First-principles data

Calculations on S diffusion along the Σ7 (21-30)[0001] symmetric tilt grain boundary in hcp Ru with DFT-r2SCAN (remark: this method missed its lab check) yield a segregation energy relative to the most stable site in bulk Ru (negative = favourable) of -2.44 eV.